Computed values

monoclinic Ba₃HfTi₂P₆ (barium hafnium titanium phosphide) (No. 12) by LDA (remark: doubtful: it includes the strain energy of another functional's geometry) => excess enthalpy over a mechanical mixture of R-3m BaTiP₂ and R-3m BaHfP₂ 8.209 meV/atom